DFT results

formula  system  theory  remark  net Rh growth per cycle (200 °C) [atoms/nm²]
thermal ALD growth of Rh on the (111) facet of rhodium by successive exposures to (cycloocta-1,5-diene)(ethylcyclopentadienyl)rhodium, CH3CH2I and H2  doses: 10 Pa for 2 s then 100 Pa for 10 s then 100 Pa for 10 s, with 5 s purges, cod: 1,5-cyclooctadiene  a mean-field microkinetic model on r2SCAN+rVV10//rev-vdW-DF2 (worse than guessing on published processes)  this model missed its lab check; the model has no sink for the precursor's carbon, so any that stays limits growth; the slab's lower magnetic state isn't used; no growth of Rh, with solid C favoured; that may be false, as this functional puts deposition too far uphill; not yet steady  0.0055